Computed values

We ran r²SCAN on tetragonal BaPd₂InSn (space group P4/nmm) and found that its calculated band gap is 0.0 eV.